DFT results

Zn$_{3}$MgSi$_{4}$N$_{8}$ (space group R$\bar{3}$m, no. 166) by PBE -> E$_{mix}$ (ref. ZnSiN$_{2}$ and MgSiN$_{2}$, both R$\bar{3}$m) -4.728 meV/atom, harmonic mean of the directional hole effective masses 0.773 mₑ